Simulation summary

Q: What does r²SCAN give for cadmium substituting for boron in cubic boron arsenide?
A: The no. of unpaired e⁻ (charge 0) is 1, the no. of unpaired e⁻ (charge -1) is 0.0 and the local magnetic moment on the Cd atom in charge state 0, within its PAW sphere is 0.07 μ_B.

Q: What does HSE06 on r2SCAN geometries give for a Ga atom (bonded to 4 O; 3.19 Å from the defect) at an O vacancy (charge +2; the missing O was bonded to 3 Zn; nearest metals Zn at 1.8 Å, Zn at 1.9 Å, Ga at 3.0 Å, Ga at 3.1 Å and Ga at 3.2 Å) in gallium zinc oxide (amorphous, 1 Ga per 2 Zn) (remark: such values missed their lab check; a learned potential made the glass; includes a lasting rearrangement of the glass; the sign means little, as η is near 1)?
A: The ⁷¹Ga quadrupole coupling C_Q (eQV_zz/h) is -17.3 MHz.

Task: estimate the r2SCAN molecular dynamics result for one impact of a neutral 75 eV Ar atom on bare Ru(0001) surface (normal incidence, impact parameters 0.77 Å to top-layer Ru and 1.30 Å to Ru at depth 2.0 Å, slab at 0 K, depth measured from the topmost host atom, positive inward) (remark: one trajectory, not a mean).
Answer: projectile depth d(t = 0.7 fs) -4.02 Å, projectile depth d(t = 4.1 fs) -3.37 Å, projectile depth d(t = 7.5 fs) -2.72 Å, projectile depth d(t = 10.9 fs) -2.07 Å, projectile depth d(t = 14.5 fs) -1.42 Å and projectile depth d(t = 17.7 fs) -0.93 Å

Q: What does PW6B95-D3(BJ)//ωB97X-D3(BJ) give for an intermediate in the gas-phase formation of InClF₂ and SnCl₃F from InF₃ and SnCl₄ via ligand exchange (on the singlet surface, new bonds made with the old ones still present) (remark: not checked against measurements)?
A: The relative enthalpy at 298 K (vs. separated reactants) is -88.1 kJ/mol.

Q: What does rev-vdW-DF2 on r2SCAN+rVV10 geometries give for a defect-free freestanding 1H-WSe₂ monolayer with one F atom on it (translocation transition state)?
A: The total magnetic moment is 1 μ_B.

Task: estimate the r2SCAN with HSE06 band edges result for interstitial Pd in Zn2SnO4 (space group P4122) (remark: a lower state may be missing; less sure for a partly filled d or f shell; the host's gap may be too narrow).
Answer: (2+/1+) defect level above the top of the valence band 1.98 eV, (2+/1+) defect level below the bottom of the conduction band 1.29 eV, (1+/0) defect level above the top of the valence band 2.46 eV and (1+/0) defect level below the bottom of the conduction band 0.81 eV

Q: What does r2SCAN with a full core hole give for an O atom (neighbours Ga at 2.09 Å (which has 5 O), In at 2.12 Å (5 O), In at 2.13 Å (6 O), In at 2.24 Å (6 O)) in amorphous 3:2:1 indium-gallium-zinc oxide (undefected host, quenched structure no. 4, broadening width 1 eV, energies corrected to reproduce the experimental peak in ZnO) (remark: such values missed their lab check; a learned potential made the glass)?
A: The X-ray absorption onset E_onset at the O K edge (0.25 Mb criterion) is 531.87 eV, the O K-edge XAS intensity-weighted average energy (IWAE, 528–548 eV) is 538.44 eV, the position of the 1st of 2 absorption peaks at the O K edge is 533.5 eV and the energy of the 2nd of 2 peaks in the O K-edge XANES is 539.4 eV.

Task: estimate the r2SCAN+rVV10 result for SiMe3(NMe2) adsorbed on β-Si3N4(0001) with 6.0 Si-H and 6.0 NH per nm² (molecular adsorption, coverage 0.67 nm⁻²).
Answer: surface deformation energy 0.01 eV, distortion energy of the adsorbate, E_dist,ads 0.03 eV, interaction energy (E_int) of the distorted fragments, adsorbate and surface -0.61 eV and non-local van der Waals contribution to the adsorption energy -0.39 eV